Calculated properties

compound  space group  case  method  result
orthorhombic calcium gallium oxide Ca2Ga2O5  #46  Al_Ga (6-fold site), 1 of 8 replaced  r2SCAN  a-axis length 14.61 Å; b lattice parameter 5.529 Å; unit-cell parameter c 5.324 Å; average distance from the dopant site to its 6 nearest neighbors 1.937 Å; relative change in mean atomic volume -1.069 %
tetragonal scandium hafnium phosphide Sc2HfP2  #127  Cl_P, 1 of 16 replaced  r2SCAN  a-axis length 7.027 Å; unit-cell parameter c 3.621 Å; average distance from the dopant site to its 9 nearest neighbors 2.842 Å; relative change in mean atomic volume 0.248 %
RhPt4Cu7  P-3m1  Au substituting for Cu (site 4 of 4), 3.57% Au  r2SCAN  a-axis length 2.692 Å; unit-cell parameter c 25.43 Å; average distance from the dopant site to its 12 nearest neighbors 2.711 Å; relative change in mean atomic volume 0.783 %
orthorhombic Ta2CN  #36  -  r2SCAN  a-axis length 5.733 Å; b lattice parameter 5.975 Å; unit-cell parameter c 5.182 Å
SrAuP  P-6m2  Ag substituting for Au, 25% Ag  r2SCAN  a-axis length 4.318 Å; unit-cell parameter c 4.334 Å; average distance from the dopant site to its 3 nearest neighbors 2.502 Å; relative change in mean atomic volume 0.338 %
tetragonal yttrium iridium aluminum silicide YIrAl4Si2  #123  Ag_Ir, 1 of 4 replaced  r2SCAN  a-axis length 4.218 Å; unit-cell parameter c 8.015 Å; average distance from the dopant site to its 8 nearest neighbors 2.580 Å; relative change in mean atomic volume 0.889 %
monoclinic CoI2O6  #4  P_O (site 1 of 6), 1 of 24 replaced  r2SCAN  a-axis length 5.574 Å; b lattice parameter 5.188 Å; unit-cell parameter c 9.443 Å; average distance from the dopant site to its 2 nearest neighbors 2.322 Å; relative change in mean atomic volume 3.077 %
hexagonal Sr-Pd-Ga compound SrPd2Ga  #194  -  r2SCAN  a-axis length 4.376 Å; unit-cell parameter c 10.53 Å
Nb6CrGa2  P31m  Cd substituting for Ga, 1 in 6  r2SCAN  a-axis length 7.333 Å; unit-cell parameter c 3.292 Å; average distance from the dopant site to its 9 nearest neighbors 2.844 Å; relative change in mean atomic volume 1.268 %
monoclinic Fe-Pd-Au compound Fe2Pd8Au  #12  -  r2SCAN  a-axis length 13.87 Å; b lattice parameter 3.941 Å; unit-cell parameter c 6.238 Å; volumetric mass density 11.82 g cm⁻³; mean NN distance 2.636 Å; conventional unit-cell parameter β 107.1 degrees
tetragonal barium silver zinc antimonide Ba2AgZn3Sb4  #115  Sn_Sb (site 1 of 3), doped with 12.5% tin  PBEsol  a-axis length 4.939 Å; unit-cell parameter c 10.49 Å; average distance from the dopant site to its 4 nearest neighbors 2.731 Å; relative change in mean atomic volume -0.146 %
rhombohedral BiFeO3  R3c  P substituting for Fe, 1 in 6  r2SCAN  a-axis length 5.596 Å; unit-cell parameter c 13.68 Å; average distance from the dopant site to its 6 nearest neighbors 1.745 Å; relative change in mean atomic volume -0.697 %
NbPtCu4  F-43m  Au substituting for Cu, 1 in 16  r2SCAN  a-axis length 6.810 Å; average distance from the dopant site to its 6 nearest neighbors 2.487 Å; relative change in mean atomic volume 2.420 %
monoclinic Ta2Ti2Ge3Si5  #5  -  r2SCAN  a-axis length 8.687 Å; b lattice parameter 8.432 Å; unit-cell parameter c 4.858 Å
hexagonal titanium zinc nitride Ti3ZnN  #194  -  r2SCAN  a-axis length 5.682 Å; unit-cell parameter c 4.879 Å; volumetric mass density 5.429 g cm⁻³; mean NN distance 2.209 Å; minimum interatomic distance 2.051 Å
ZrTi2Pt9  P4/mmm  -  r2SCAN  a-axis length 3.959 Å; unit-cell parameter c 11.85 Å
K3NaFe2O8  P-3m1  Mn substituting for Fe, 1 in 4  r2SCAN  a-axis length 5.771 Å; unit-cell parameter c 7.486 Å; average distance from the dopant site to its 4 nearest neighbors 1.637 Å; relative change in mean atomic volume 0.046 %
monoclinic cesium silver sulfide CsAgS3  #15  -  r2SCAN  a-axis length 6.141 Å; b lattice parameter 13.37 Å; unit-cell parameter c 7.600 Å; volumetric mass density 3.909 g cm⁻³; mean NN distance 2.443 Å; conventional unit-cell parameter β 113.4 degrees
trigonal SnPb2Se2Te  #156  Cu_Sn, 1 of 4 replaced  r2SCAN  a-axis length 4.363 Å; unit-cell parameter c 10.85 Å; average distance from the dopant site to its 6 nearest neighbors 2.861 Å; relative change in mean atomic volume -2.283 %
trigonal lanthanum indium nitride La9In3N2  #164  Sn_In (site 2 of 2), 1 of 6 replaced  r2SCAN  a-axis length 7.270 Å; unit-cell parameter c 8.899 Å; average distance from the dopant site to its 12 nearest neighbors 3.629 Å; relative change in mean atomic volume -0.469 %
rutile-type silica  -  H_O, doped with 6.25% hydrogen  r2SCAN  a-axis length 4.210 Å; unit-cell parameter c 2.689 Å; average distance from the dopant site to its 3 nearest neighbors 1.843 Å; relative change in mean atomic volume 1.912 %
tetragonal hafnium iron germanide HfFe4Ge6  #121  -  r2SCAN  a-axis length 6.071 Å; unit-cell parameter c 8.653 Å; volumetric mass density 8.723 g cm⁻³; mean NN distance 2.333 Å; minimum interatomic distance 2.262 Å
Ga2Al3P5  C2  Cd substituting for Al (site 2 of 2), 1 in 9  r2SCAN  a-axis length 12.30 Å; b lattice parameter 5.469 Å; unit-cell parameter c 8.697 Å; average distance from the dopant site to its 4 nearest neighbors 2.523 Å; relative change in mean atomic volume 1.367 %
HgZnSeTe  P-4m2  -  r2SCAN  a-axis length 4.331 Å; unit-cell parameter c 12.28 Å